DFT results

| Formula | Symmetry | Case | Theory | Result | experiment |
|---|---|---|---|---|---|
| pyrite-type SnO2 | Pa-3 | - | SevenNet-0 (machine-learned potential) | E_form -1.58 eV/atom | SnO2 (tetragonal, P42/mnm): formation enthalpy = -581 kJ/mol (293 K) |
| InN4Sc3 | C2/m, monoclinic | substitutional Si impurity at the In site, 1 in 4 | PBE | cell length a 14.04 Å; unit cell dimension b 3.196 Å; c-axis length 10.53 Å; mean dopant–neighbour distance over the 6 closest atoms 2.081 Å; lattice volume change on a per-atom basis -2.585 % | - |